Formula; Space group; System; Method; Magnetization M [Bohr magnetons per atom]
trimanganese silicide; Fm-3m; -2.4% uniaxial strain along [001]; MN15-L; 2.10
V2SiO5; I4_1/amd; -4.5% uniaxial strain along [001], other dimensions held; HSE06; 0.50
tetragonal copper nitroprusside (FeCuC5N6O); -; +2.4% biaxial strain in the (001) plane, other dimensions held; PBEsol+U; 0.07
PbFeO3; Pm-3m; -; PBEsol+SOC; 0.71